Calculated properties

DFT (PBEsol) gives a single Co adatom on Pt(111) with a quarter monolayer of I (remark: the added element's arrangement is assumed) a distance to the nearest Pt atom (at the easiest hop's saddle) of 2.39 Å, a height above the clean surface's outermost atom (at the easiest hop's saddle) of -0.36 Å, a Bader charge (at the easiest hop's saddle) of 0.51 e and a magnitude of its Hirshfeld spin moment (at the easiest hop's saddle) of 2.02 μB.